At the r2SCAN level, PbCeV2O8 [I-4m2] shows an occupation n_6s per Pb atom of 1.8, a barycentre of the filled part of the Pb 6s band referenced to the valence band edge E$_v$ of -4.66 eV, an occupation n_6p per Pb atom of 0.8, a barycentre of the filled part of the Pb 6p band referenced to the valence band edge E$_v$ of -4.06 eV, an occupation n_5d per Ce atom of 1.3 and a barycentre of the filled part of the Ce 5d band referenced to the valence band edge E$_v$ of -3.77 eV.

At the r2SCAN level, Mg$_3$Rh$_4$Th [R-3m] shows a ρλ along the worst axis of 41.8 ×10⁻¹⁶ Ω m².

According to r2SCAN, Ca2LaPd9 [R-3m] has a width of the hyperbolic region of 0.00 eV and a mean interband ε″ (800–2500 nm) of 37.

At the r2SCAN level, CaYSc2 [P4mm] shows a σ$_{abs}$/V for a small spherical nanoparticle in water at λ = 400–700 nm of 28 μm²/μm³ and a σ$_{abs}$/V for a small spherical nanoparticle in water at λ = 700–1350 nm of 5.4 μm²/μm³.

At the r²SCAN+U+rVV10 level, CoFeBrCl4 [C2/m] shows a ΔE$_f$ of -0.9 eV per atom.

At the r2SCAN level, HfTi2Ir [Immm] (remark: metallic, and in good metals electrons carry most of the heat) shows a Pugh's ratio B/G of 2.20, a longitudinal acoustic velocity of 4.71 km s⁻¹, a speed of sound (transverse waves) of 2.51 km s⁻¹, a mean sound velocity v$_m$ of 2.80 km s⁻¹, a Debye temperature of 324 K and a minimum lattice thermal conductivity of 0.81 W/m·K.

At the r2SCAN level, Cu2YPrO2S2 [P4mm] shows a VB1–VB2 splitting of 0.00 eV.

According to r2SCAN, Ca$_2$PPt$_2$ [C2/c] has a bare intraband plasma frequency ħω_p of 2.71 eV, a minimum unscreened plasma energy over polarizations of 1.48 eV, a lowest plasmon energy of 13.71 eV, an α$_s$ (opaque sample) of 53 %, a daylight transmission at 10 nm thickness of 40 % and a width of the hyperbolic region of 0.00 eV.